DFT results

At the LDA level, Cd2ZnO3 (Imm2, No. 44) shows a modulus of rigidity (Hill average) of 19.93 GPa, a VRH Young's modulus of 56.96 GPa and a Poisson's ratio (Hill) of 0.429.